Compound, Symmetry, Functional, Enthalpy of formation [eV/atom]
Heusler Ru2HfSn, Fm-3m, vdW-DF-cx, -0.63
Fe2As, P4/nmm, MS2, -0.09